Computed values

Compound; Case; Functional; Remark; Result
reaction Ru(C6H6)(tmm)* → Ru(C6H6)* + tmm* on Ru(0001) precovered with 3.1 tmm per nm²; 1.59 nm² cell, tmm: trimethylenemethane; RPBE//rev-vdW-DF2; "only an estimate, as no saddle converged; the reactant is unbound in this method, so this means little"; energy barrier for the surface reaction from the adsorbed initial state 7.44 eV
reaction Rh(hfac)(CO)2* → Rh(CF3C(O)CC(CF3)O)(CO)2* + H* on Rh(111) precovered with 0.6 hfac per nm²; 1.57 nm² cell, hfac: hexafluoroacetylacetonate; r2SCAN+rVV10//rev-vdW-DF2; "the same calculation in rev-vdW-DF2 missed its lab check on clean surfaces' barriers; the slab's lower magnetic state isn't used"; "energy barrier for the surface reaction from the adsorbed initial state 1.42 eV; transition-state level on the energy profile, with the gas-phase reactant as zero -2.71 eV; transition-state destabilization relative to the clean surface, both energies referenced to the gas (positive = less stable) 0.06 eV"